First-principles data

Crystal	Space group	Case	Method	Remark	Result
potassium fluorogermanate	Fm-3m	(110)-oriented surface, 8.7 Å slab	WC	doubtful: it includes the strain energy of another functional's geometry	surface energy per unit area 0.20 J/m2
CaMnCl4	P2/m	-	rVV10	-	polycrystalline shear modulus in the Voigt-Reuss-Hill approximation 10.91 GPa; E_VRH 28.09 GPa; largest single-site spin moment (m_max) 4.499 μB; isotropic Poisson ratio (VRH) 0.288
Y2RuIr3Si4	P-4m2	Sn atom occupying a Si lattice site (Sn_Si) (site 2 of 3), 1/16 substitution	rMS-RPBEl	-	density of states within about 0.4 eV of the Fermi energy 0.485 states/eV per atom
Ba2MoCrO6	Fm-3m	-	WC	-	density of states within about 0.4 eV of the Fermi energy 0.258 states/eV per atom; DOS spin polarization near EF -73.94 %; largest single-site spin moment (m_max) 2.363 μB